[GGA-PBEsol] PdAu2Cu2Zn2 (space group C2/m): minimum optical phonon frequency ω_min at the Γ point (imaginary modes negative) = 67.60 cm-1
[SevenNet-l3i5 (machine-learned potential)] Ba2InO4 (space group I4/mmm): minimum optical phonon frequency ω_min at the Γ point (imaginary modes negative) = 65.04 cm-1
[GGA-PBEsol] TiSiC2 (space group Pmc21): minimum optical phonon frequency ω_min at the Γ point (imaginary modes negative) = 126.2 cm-1
[SevenNet-l3i5 (machine-learned potential)] Mo1 N3 Y1 (space group Pmc21): minimum optical phonon frequency ω_min at the Γ point (imaginary modes negative) = 70.16 cm-1
[GGA-PBEsol] Ca2 N5 W2 (space group C2/m): minimum optical phonon frequency ω_min at the Γ point (imaginary modes negative) = 78.96 cm-1
[PET-OMat-S (machine-learned potential)] Mo1 O8 Ti1 V2 (space group Cmm2): minimum optical phonon frequency ω_min at the Γ point (imaginary modes negative) = 117.9 cm-1
[PET-OMat-S (machine-learned potential)] Ag2 Ge1 Te3 (space group Cmc21): minimum optical phonon frequency ω_min at the Γ point (imaginary modes negative) = 18.26 cm-1
[PET-OMat-S (machine-learned potential)] Ni1 Pd2 Te6 (space group P-31m): minimum optical phonon frequency ω_min at the Γ point (imaginary modes negative) = 66.62 cm-1
[SevenNet-l3i5 (machine-learned potential)] Cd3 Mg2 S3 Te2 (space group R3m): minimum optical phonon frequency ω_min at the Γ point (imaginary modes negative) = 27.12 cm-1
[GGA-PBEsol] Mg1 Pt2 Ta1 (space group P4/mmm): minimum optical phonon frequency ω_min at the Γ point (imaginary modes negative) = 90.58 cm-1
[PET-MAD-S 1.6 (machine-learned potential)] As2 C2 Hf1 Ti3 (space group P3m1): minimum optical phonon frequency ω_min at the Γ point (imaginary modes negative) = 110.2 cm-1
[GGA-PBEsol] V4 W1 (space group R-3m): minimum optical phonon frequency ω_min at the Γ point (imaginary modes negative) = 185.3 cm-1
[SevenNet-0 (machine-learned potential)] F1 H1 K2 (space group R-3m): minimum optical phonon frequency ω_min at the Γ point (imaginary modes negative) = 91.99 cm-1
[GGA-PBEsol] Cu1 Ir1 Mg4 (space group P4/mmm): minimum optical phonon frequency ω_min at the Γ point (imaginary modes negative) = 62.00 cm-1
[SevenNet-l3i5 (machine-learned potential)] Al4 Cu1 Rh5 (space group P4/mmm): minimum optical phonon frequency ω_min at the Γ point (imaginary modes negative) = 62.09 cm-1
[SevenNet-l3i5 (machine-learned potential)] Ga2 Ir1 (space group P-62m): minimum optical phonon frequency ω_min at the Γ point (imaginary modes negative) = 34.42 cm-1
[GGA-PBEsol] Al2 In1 N1 P2 (space group I-4m2): minimum optical phonon frequency ω_min at the Γ point (imaginary modes negative) = 79.32 cm-1
[MACE-MPA-0 (machine-learned potential)] Au2 Bi2 Sn1 (space group P21/m): minimum optical phonon frequency ω_min at the Γ point (imaginary modes negative) = 18.49 cm-1
[GGA-PBEsol] Ti3MoC4 (space group C2/m): minimum optical phonon frequency ω_min at the Γ point (imaginary modes negative) = 191.6 cm-1
[MACE-MPA-0 (machine-learned potential)] Cr1 Zn4 (space group I4/m): minimum optical phonon frequency ω_min at the Γ point (imaginary modes negative) = 88.60 cm-1
[MEAM (force field)] Cu2 Pt3 (space group R-3m): minimum optical phonon frequency ω_min at the Γ point (imaginary modes negative) = 42.06 cm-1
[GGA-PBEsol] C2 Ge2 Si3 Sn1 (space group P3m1): minimum optical phonon frequency ω_min at the Γ point (imaginary modes negative) = 63.62 cm-1
[rVV10] Nb1 Re1 S4 (space group P-1): minimum optical phonon frequency ω_min at the Γ point (imaginary modes negative) = 87.02 cm-1
[Stillinger-Weber (force field)] Cd2 Hg1 S1 Se2 (space group I-4m2): minimum optical phonon frequency ω_min at the Γ point (imaginary modes negative) = 68.55 cm-1